According to DFT-r2SCAN, hexagonal InZr3N2 (P63/mmc, hexagonal) has a ħω_p (minimum over directions) of 2.48 eV, an intraband plasma frequency maximised over crystal directions of 2.76 eV, an a-axis plasma frequency of 2.76 eV, a plasma frequency along the b axis of 2.76 eV, a plasma frequency along the c axis of 2.48 eV and a vF (rms) of 2.96 10⁵ m/s.
According to DFT-PBEsol, Zr4In2N (I41/amd) has a ħω_p (minimum over directions) of 1.54 eV, an intraband plasma frequency maximised over crystal directions of 1.81 eV, an a-axis plasma frequency of 1.54 eV, a plasma frequency along the b axis of 1.54 eV, a plasma frequency along the c axis of 1.81 eV and a vF (rms) of 2.15 10⁵ m/s.